DFT results

Compound & Case & Functional & Remark & Result \\
\hline
hydroxylated α-cristobalite SiO₂(101) (4.9 OH/nm², single silanols) & etch step (*O)3SiF + SF4(g) → (*O)2SiF2 + *OSF3 (SF4 breaking the Si-O back bond), 1.63 nm² cell & RPBE//r²SCAN+rVV10 & not checked against measurements & adsorption energy ΔE_ads of the unreacted species (more negative = more strongly bound) 0.01 eV; product energy relative to the separated reactants 1.62 eV \\
stepped Si(001)-(2×1) with nonrebonded SB steps, H-terminated except at the reaction site & reaction SiH4(g) → SiH3* + H* (dissociative adsorption) at two neighbouring atoms of a step's edge (bare Si and bare Si), 4.73 nm² cell & r²SCAN+rVV10 & not checked against measurements & E_ads of the unreacted molecule (negative = bound) -0.21 eV; reaction energy from separated reactants to product -2.29 eV \\